Computed values

Within r2SCAN+rVV10, Pm-3m CoAl(110) on Fm-3m LaS(100) is found to have an ideal work of separation of 2.15 J m⁻², a shortest interfacial contact distance of 2.69 Å and a Φ(CoAl) − Φ(LaS) of 2.95 eV. CaWO₄(101) deposited on KI(100) was studied in r2SCAN+rVV10, where its ideal work of separation equals 0.520 J m⁻², its shortest interfacial contact distance equals 2.66 Å and its interface dipole equals -0.623 eV. P-3m1 PtSe2(0001) on Pm-3m RuAl(110), fit 3 was studied in r2SCAN+rVV10, where its ideal work of separation equals 1.69 J m⁻², its shortest interfacial contact distance equals 2.38 Å and its Φ(PtSe₂) − Φ(RuAl) equals 0.156 eV. Within r2SCAN+rVV10, Sn₂S₃(101) deposited on Si(110) is found to have an ideal work of separation of 0.592 J m⁻², a shortest interfacial contact distance of 2.35 Å and an interface dipole of -0.964 eV. Within r2SCAN+rVV10, NaCl(100) deposited on CaCl₂(010) is found to have an ideal work of separation of 0.210 J m⁻², a shortest interfacial contact distance of 2.68 Å and an interface dipole of -1.75 eV. Within r2SCAN+rVV10, R-3m SrSn2As2(0001) on P63/mmc Mg(0001), fit 2 is found to have an ideal work of separation of 0.560 J m⁻², a shortest interfacial contact distance of 2.92 Å and a Φ(SrSn₂As₂) − Φ(Mg) of -0.0481 eV. SiC(110) (F4̄3m) deposited on Ca₄As₂O(001) was studied in r2SCAN+rVV10, where its ideal work of separation equals 1.84 J m⁻², its shortest interfacial contact distance equals 2.34 Å and its interface dipole equals 2.51 eV. Pbca HfO2(001) on Ia-3 In2O3(100) was studied in r2SCAN+rVV10, where its ideal work of separation equals 1.87 J m⁻², its shortest interfacial contact distance equals 2.06 Å and its interface dipole equals -0.141 eV. Within r2SCAN+rVV10, WB₂(0001) deposited on GeSb₂Te₄(0001) (remark: this method failed a lab check: work of separation) is found to have an ideal work of separation of 2.51 J m⁻². Pt₂Si(101) deposited on YSi(111), fit 2 was studied in r2SCAN+rVV10, where its ideal work of separation equals 2.92 J m⁻², its shortest interfacial contact distance equals 2.31 Å and its Φ(Pt₂Si) − Φ(YSi) equals 1.22 eV. Within r2SCAN+rVV10, Cu(111) on HfSiO4(100) (zircon structure) (remark: this method failed a lab check: a work of adhesion's change between two substrates) is found to have an ideal work of separation of 0.890 J m⁻², a metal–substrate work of adhesion W_a (not exceeding 2σ_metal) of 0.891 J m⁻² and a wetting angle θ of 121 degrees. Within r2SCAN+rVV10, P63/mmc Hf(10-10) on F-43m BN(110) (remark: this method failed a lab check: work of separation) is found to have an ideal work of separation of 2.62 J m⁻².